SnZrS₄, free-standing 2D crystal, +0.5% in-plane biaxial strain | PBEsol (remark: doubtful: the gap is so narrow that the bands may be inverted) | electron effective mass m*: 0.38 m_e
ZrCs₂F₆ [P-3m1] | revPBE (remark: doubtful) | electron effective mass m*: 3.94 m_e
TiIn₂SrO₆ [R32], with the lattice vectors of SrLa₂TiO₆ | BLYP | electron effective mass m*: 0.41 m_e
defect chalcopyrite ZnGa2Se4 [I-4], +1% biaxial strain in the (001) plane | LDA | electron effective mass m*: 0.12 m_e